First-principles data

the Er/InGaP$_2$(001) interface was studied in r2SCAN with HSE06 band edges (remark: this method failed a lab check: a barrier's change between two contacts on one III–V crystal; this method failed a lab check: a barrier's change between two nitrides or other such compounds on Si or Ge; 4f levels left out), where its electron barrier equals 0.417 eV and its hole barrier equals 1.32 eV.
Within r2SCAN+rVV10 with HSE06 band edges, P4/mmm TiAl(001) on I-42d MgGeAs2(110) (remark: this method failed a lab check: a barrier's change between two metals on one substrate) is found to have an electron barrier of 0.641 eV and a hole barrier of 0.872 eV.
the Lu/AlGaSb$_2$(001) interface was studied in r2SCAN with HSE06 band edges (remark: this method failed a lab check: a barrier's change between two contacts on one III–V crystal; this method failed a lab check: a barrier's change between two nitrides or other such compounds on Si or Ge), where its electron barrier equals 0.176 eV and its hole barrier equals 0.672 eV.
LuPO$_4$(100) [I4$_1$/amd] covered by TaSe$_3$(10-1) [P2$_1$/m] was studied in r2SCAN+rVV10 with HSE06 band edges (remark: this method failed a lab check: a barrier's change between two metals on one substrate), where its electron barrier equals 4.70 eV and its hole barrier equals 3.59 eV.
Within r2SCAN+rVV10 with HSE06 band edges, InGaAs$_2$(100) [P-4m2] [zincblende (110)] covered by Sn(100) [I4$_1$/amd] (remark: this method failed a lab check: a barrier's change between two metals on one substrate) is found to have an electron barrier of 0.111 eV and a hole barrier of 0.448 eV.
KYS$_2$(10-14) [R-3m] covered by K(100) [Im-3m] was studied in r2SCAN+rVV10 with HSE06 band edges (remark: this method failed a lab check: a barrier's change between two metals on one substrate), where its electron barrier equals 0.188 eV and its hole barrier equals 3.06 eV.
Y$_3$TaO$_7$(110) [C222$_1$] covered by Au(111) [Fm-3m] was studied in r2SCAN+rVV10 with HSE06 band edges (remark: this method failed a lab check: a barrier's change between two metals on one substrate), where its electron barrier equals 2.18 eV and its hole barrier equals 2.88 eV.
Within r2SCAN+rVV10 with HSE06 band edges, Al3Sc(111) on BeO(11−20) (wurtzite structure) is found to have an electron barrier of 4.63 eV.